Calculations on CN7Zr8 [C2/m] (uniaxially strained by +1.2% along [100]) with optB88-vdW yield a DOS near EF (about ±0.4 eV) of 0.309 states/eV per atom.